DFT results

D022 tantalum trialuminide [I4/mmm, #139], (001) in-plane biaxial strain of -1%
functional: EAM (force field)
remark: without LO-TO splitting
highest-frequency Γ mode without LO–TO splitting: 288 cm-1

Zr3Pb4O10 [I4/mmm, #139]
functional: r2SCAN
remark: without LO-TO splitting
highest-frequency Γ mode without LO–TO splitting: 734 cm-1

CdPSeS2 [C2/m, #12]
functional: HSE06+D3
remark: without LO-TO splitting
highest-frequency Γ mode without LO–TO splitting: 580 cm-1

RuZr2HfN4 [I4/mmm, #139]
functional: PET-OMat-S (machine-learned potential)
remark: without LO-TO splitting
highest-frequency Γ mode without LO–TO splitting: 587 cm-1

Ag2SI4 [I4/m, #87]
functional: r2SCAN
remark: without LO-TO splitting
highest-frequency Γ mode without LO–TO splitting: 163 cm-1

Ag2BaSe2 [I41/amd, #141]
functional: PBEsol
remark: without LO-TO splitting
highest-frequency Γ mode without LO–TO splitting: 248 cm-1

Al2GaP3 [I-4m2, #119], pressurized to 1 GPa
functional: r2SCAN
remark: without LO-TO splitting
highest-frequency Γ mode without LO–TO splitting: 465 cm-1

Ga2AgZr [P4/mmm, #123], (001) in-plane biaxial strain of -1.5%
functional: r2SCAN
remark: without LO-TO splitting
highest-frequency Γ mode without LO–TO splitting: 227 cm-1

AgNi3 [Pm-3m, #221], keeping the Ni3In lattice
functional: SevenNet-0 (machine-learned potential)
remark: without LO-TO splitting
highest-frequency Γ mode without LO–TO splitting: 190 cm-1

YRhGe3 [I4mm]
functional: r2SCAN
remark: without LO-TO splitting
highest-frequency Γ mode without LO–TO splitting: 275 cm-1

O1-NiO2 [P-3m1]
functional: rVV10
remark: without LO-TO splitting
highest-frequency Γ mode without LO–TO splitting: 617 cm-1

SnCaF6 [P312, #149], pressurized to 16 GPa
functional: LDA
remark: without LO-TO splitting
highest-frequency Γ mode without LO–TO splitting: 660 cm-1

Mg3BN3 (magnesium boron nitride) [P4/mmm, #123], pressurized to 15 GPa
functional: LDA
remark: without LO-TO splitting
highest-frequency Γ mode without LO–TO splitting: 1843 cm-1

ZnPbS2 [Pmn21, #31], pressurized to 2 GPa
functional: rVV10
remark: without LO-TO splitting
highest-frequency Γ mode without LO–TO splitting: 334 cm-1

Sr3BaO4 [Pm-3m, #221], (001) in-plane biaxial strain of +2%
functional: HISS
remark: without LO-TO splitting
highest-frequency Γ mode without LO–TO splitting: 332 cm-1

Cs2Ge2O3 [R-3m, #166]
functional: MACE-MPA-0 (machine-learned potential)
remark: without LO-TO splitting
highest-frequency Γ mode without LO–TO splitting: 638 cm-1